First-principles data

## SrMgCo2Ge2 (P-3m1)
r2SCAN meta-GGA results
Drude plasma energy ħΩ_p: 3.20 eV
square root of the mean-square Fermi velocity: 3.81 ×10⁵ m/s
bulk resistivity × electron mean free path: 20.5 ×10⁻¹⁶ Ω m²
plasma frequency along the direction where it is lowest: 0.95 eV
maximum Drude plasma frequency: 3.86 eV
ρλ product along the best axis: 14.4 ×10⁻¹⁶ Ω m²

## LiScTl2 (P4/mmm)
r2SCAN meta-GGA results
Drude plasma energy ħΩ_p: 5.37 eV
square root of the mean-square Fermi velocity: 7.40 ×10⁵ m/s
bulk resistivity × electron mean free path: 13.6 ×10⁻¹⁶ Ω m²
plasma frequency along the direction where it is lowest: 4.86 eV
maximum Drude plasma frequency: 6.26 eV
ρλ product along the best axis: 9.11 ×10⁻¹⁶ Ω m²